When the hexagonal GaCuMn (11-20) surface [P-6m2] (film thickness 8.1 Å) is calculated with BEEF-vdW, the magnetization M is 1.07 μB/atom.

We ran HSE06 on N substituting for C in Ti3AlC [Cmcm] (1 in 6) and found that its density of electronic states g(E) within roughly 0.4 eV on either side of the Fermi level is 0.471 states/eV per atom.

We ran OFR2 on V substituting for Nb in NbCrN [P4/nmm] (25% V) and found that its density of electronic states g(E) within roughly 0.4 eV on either side of the Fermi level is 0.449 states/eV per atom.

When the tetragonal Pt4Rh4V (110) surface [I4/mmm] (film thickness 11.5 Å) is calculated with HISS, the density of electronic states g(E) within roughly 0.2 eV on either side of the Fermi level is 0.580 states/eV per atom.